Simulation summary

When the gas-phase dissociative ionization e⁻ + Et2O → CH3CH2OCH2⁺ + CH3 + 2 e⁻ (parent molecule: diethyl ether) is calculated with CCSD(T)//ωB97X-D3(BJ), the thermochemical threshold energy at 0 K is 10.43 eV.
We ran CCSD(T)//ωB97X-D3(BJ) on the gas-phase dissociative ionization e⁻ + ZnMeCl → ZnMe + Cl⁺ + 2 e⁻ (remark: not checked against measurements) and found that its thermochemical threshold energy at 0 K is 17.65 eV.
We ran CCSD(T)//ωB97X-D3(BJ) on the electron-induced heterolytic cleavage B(SiCl3)Cl2 → B(SiCl3)Cl⁺ + Cl⁻ in the gas phase (remark: not checked against measurements) and found that its thermochemical threshold energy at 0 K is 8.75 eV.
When the gas-phase dissociative ionization e⁻ + SnCl2(OMe) → SnCl(OMe) + Cl⁺ + 2 e⁻ is calculated with r2SCAN-D4//ωB97X-D3(BJ) (remark: not checked against measurements), the thermochemical threshold energy at 0 K is 15.02 eV.
When the gas-phase dissociative ionization e⁻ + SiMe2(SMe) → SiMe(SMe)⁺ + CH3 + 2 e⁻ is calculated with ωB97M-V//ωB97X-D3(BJ) (remark: not checked against measurements), the thermochemical threshold energy at 0 K is 10.03 eV.
When the gas-phase ion-pair formation e⁻ + Ta(NEt2) → Ta⁻ + NEt2⁺ (rearranged) + e⁻ is calculated with CCSD(T)//ωB97X-D3(BJ) (remark: not checked against measurements; an atom's spin-orbit lowering may be too small), the thermochemical threshold energy at 0 K is 8.67 eV.
When the electron-induced heterolytic cleavage SeOF4 → SeF4⁺ + O⁻ in the gas phase is calculated with r2SCAN-D4//ωB97X-D3(BJ) (remark: not checked against measurements), the thermochemical threshold energy at 0 K is 12.65 eV.
We ran ωB97M-V//ωB97X-D3(BJ) on the gas-phase dissociative electron attachment e⁻ + CoCp(CO) → Co(CO)⁻ + Cp (remark: not checked against measurements; spin-contaminated) and found that its thermochemical threshold energy at 0 K is 3.20 eV.
When the gas-phase dissociative ionization e⁻ + B(NMe2)2 → B(NMe2) + NMe2⁺ + 2 e⁻ is calculated with r2SCAN-D4//ωB97X-D3(BJ) (remark: not checked against measurements; a ground state's spin is unsure; the ion is taken intact, though it has a lower isomer), the thermochemical threshold energy at 0 K is 12.04 eV.
When the gas-phase dissociative ionization e⁻ + SnCl(OMe) → Sn(OMe)⁺ + Cl + 2 e⁻ is calculated with PBE0-D3(BJ)//ωB97X-D3(BJ) (remark: not checked against measurements), the thermochemical threshold energy at 0 K is 10.62 eV.
We ran r2SCAN-D4//ωB97X-D3(BJ) on the gas-phase ion-pair formation e⁻ + TiHCl → TiCl⁺ + H⁻ + e⁻ (remark: not checked against measurements) and found that its thermochemical threshold energy at 0 K is 9.18 eV.
We ran ωB97M-V//ωB97X-D3(BJ) on the gas-phase ion-pair formation e⁻ + V(OMe) → V⁺ + OCH3⁻ + e⁻ (remark: not checked against measurements) and found that its thermochemical threshold energy at 0 K is 8.87 eV.
When the gas-phase dissociative ionization e⁻ + RhCp(CO)(NMe3) → RhCp(CO) + NMe3⁺ + 2 e⁻ is calculated with r2SCAN-D4//ωB97X-D3(BJ) (remark: not checked against measurements; a ground state's spin is unsure), the thermochemical threshold energy at 0 K is 8.97 eV.
We ran r2SCAN-D4//ωB97X-D3(BJ) on the gas-phase dissociative electron attachment e⁻ + WClBr2 → WClBr + Br⁻ (remark: not checked against measurements; a ground state's spin is unsure) and found that its thermochemical threshold energy at 0 K is 0.57 eV.
We ran r2SCAN-D4//ωB97X-D3(BJ) on the gas-phase dissociative electron attachment e⁻ + Ru(EtCp)Et(CO)2 → RuEt(CO)2⁻ + EtCp (remark: not checked against measurements) and found that its thermochemical threshold energy at 0 K is 1.84 eV.
We ran PBE0-D3(BJ)//ωB97X-D3(BJ) on the gas-phase dissociative ionization e⁻ + InMe(SiMe3) → InMe⁺ + SiMe3 + 2 e⁻ (remark: not checked against measurements) and found that its thermochemical threshold energy at 0 K is 8.40 eV.